Computed values

According to PBEsol, polar orthorhombic (space group No. 29) HfO$_{2}$ with Mg on 3.12% of cation sites, compensating V_O on 1.56% and uncompensated V_O on 1.56% of O sites (mechanically free, single Hf$_{31}$MgO$_{62}$ SQS, monodomain, long axis as 1, polarization as 3, sign of P taken from the fluorite reference) (remark: not checked against measurements) has a stiffness tensor element c$_{44}$ of 83 GPa, a stiffness tensor element c$_{55}$ of 83 GPa and a stiffness tensor element c$_{66}$ of 120 GPa. According to PBEsol, cation-codoped polar orthorhombic ZrO$_{2}$ containing Ge (6.25% of cation sites) and Sn (6.25% of cation sites) (mechanically free, single Zr$_{28}$Ge$_{2}$Sn$_{2}$O$_{64}$ SQS, monodomain, long axis as 1, polarization as 3, sign of P taken from the fluorite reference) (remark: not checked against measurements) has a stiffness tensor element c$_{44}$ of 74 GPa, a stiffness tensor element c$_{55}$ of 44 GPa and a stiffness tensor element c$_{66}$ of 93 GPa. At the HSE06 level, cation-codoped polar orthorhombic HfO$_{2}$ containing Sr (6.25% of cation sites) and Nb (12.5% of cation sites) (mechanically free, single Hf$_{26}$Nb$_{4}$Sr$_{2}$O$_{64}$ SQS, monodomain, long axis as 1, polarization as 3, sign of P taken from the fluorite reference) (remark: not checked against measurements) shows a stiffness tensor element c$_{44}$ of 84 GPa, a stiffness tensor element c$_{55}$ of 64 GPa and a stiffness tensor element c$_{66}$ of 107 GPa. According to r2SCAN+rVV10, cation-codoped polar orthorhombic HfO$_{2}$ containing La (3.12% of cation sites) and P (3.12% of cation sites) (mechanically free, single Hf$_{30}$LaPO$_{64}$ SQS, monodomain, long axis as 1, polarization as 3, sign of P taken from the fluorite reference) (remark: not checked against measurements) has a stiffness tensor element c$_{44}$ of 91 GPa, a stiffness tensor element c$_{55}$ of 83 GPa and a stiffness tensor element c$_{66}$ of 121 GPa. According to PBEsol, polar orthorhombic (Pca21) Hf$_{0.5}$Zr$_{0.5}$O$_{2}$ with Pr on 12.5% of the cation sites and compensating vacancies on 3.12% of the O sites (mechanically free, single Hf$_{14}$Zr$_{14}$Pr$_{4}$O$_{62}$ SQS, monodomain, long axis as 1, polarization as 3, sign of P taken from the fluorite reference) (remark: not checked against measurements) has a stiffness tensor element c$_{44}$ of 69 GPa, a stiffness tensor element c$_{55}$ of 55 GPa and a stiffness tensor element c$_{66}$ of 91 GPa.